DFT results

| Formula | Symmetry | System | Functional | Remark | Result |
|---|---|---|---|---|---|
| Ni2AuAgSn4(010) surface | C2/m | 10.2 Å slab | PBEsol | - | WF 4.55 eV |
| Hf3SnS4Se4 | P3m1 | Sb substituting for S (site 2 of 4), 1 in 12 | vdW-DF | doubtful | net μ_spin per cell 0.121 Bohr magnetons; largest atomic spin magnetic moment 0.043 Bohr magnetons |